Compound, Symmetry, Functional, Remark, Enthalpy of mixing ΔH_mix from the Cc end members Ga2S2Se and Ga2Te2Se [meV atom⁻¹]
Ga2TeSSe, "Cc, No. 9", r²SCAN+D4, doubtful: it includes the strain energy of another functional's geometry, 29.50